Within DFT-r2SCAN, the (112̄0) Sc₄PtNi₂Au surface [R3̄m, no. 166] (6.8 Å thick) is found to have a density of states N(E) averaged over approximately EF ± 0.2 eV of 0.611 states/eV per atom. A neutral Mo vacancy in TaW6Mo [Cmmm] (32-atom cell) was studied in DFT-HSE06, where its density of states N(E) averaged over approximately EF ± 0.4 eV equals 0.374 states/eV per atom. The neutral O vacancy (V_{O}) (site 2 of 2) in IrAl₂O₆ [P4₂/mnm, no. 136] (36-atom simulation cell, with respect to the elemental phases) was studied in DFT-HSE06 (remark: doubtful: it includes the strain energy of another functional's geometry), where its ΔEf equals 1.64 eV. The (110) surface of CaYPt2 [Fm-3m] (4.9 Å film) was studied in DFT-PBEsol, where its work function φ equals 2.83 eV. Mo2Te3S [Cm] was studied in r2SCAN+rVV10, where its orientationally averaged effective hole mass (harmonic average) equals 1.533 m_0 and its mixing enthalpy with respect to R3m MoS₂ and R3m MoTe₂ equals 19.87 meV atom⁻¹. Ni₃Cu₅In₄ [P3̄m1, no. 164] was studied in DFT-HSE06, where its density of states N(E) averaged over approximately EF ± 0.4 eV equals 0.300 states/eV per atom. A neutral Sn-on-Ge antisite defect (Sn_{Ge}) (next to 2 Si and 2 Sn) in ordered Sn₀.₄Ge₀.₂Si₀.₄ [P1, no. 1] (30-atom simulation cell, with respect to the elemental phases) was studied in DFT-HSE06 (remark: doubtful: it includes the strain energy of another functional's geometry), where its ΔEf equals 0.06 eV. Sn5Si7 [Pmm2] was studied in DFT-HSE06, where its calculated largest energy gap near the Fermi level equals 0.359 eV and its calculated occupied-unoccupied gap equals 0.359 eV. Ni incorporated on the Fe sublattice (Ni_{Fe}) in FeMnAl₂ [P4/mmm, no. 123] (1/8 substitution) was studied in GAM, where its density of states N(E) averaged over approximately EF ± 0.4 eV equals 0.949 states/eV per atom and its spin polarisation near the Fermi level equals -57.69 %. Within optPBE-vdW, the (100) CaCo₂As₂ surface [P4/nmm, no. 129] (8.1 Å thick) is found to have a magnetic moment per atom of 0.00 μB/atom. Within DFT-r2SCAN, the (010) surface of Ca4PBr5 [C2/m] (8.3 Å film) is found to have a conduction band minimum below the vacuum level of 2.13 eV. The (100) surface of MgAg2GeS4 [I-4] (14.1 Å film) was studied in r2SCAN+rVV10, where its γ_surf equals 0.77 J m-2.